{"compound": "BaCuO6I", "space_group": "P312", "system": "S substituting for O, 4.17% S", "method": "r²SCAN", "lattice constant a [Å]": 5.189, "lattice constant c [Å]": 5.832, "mean distance from the doped site to its 2 nearest neighbours [Å]": 2.351, "change in volume per atom [%]": 2.166}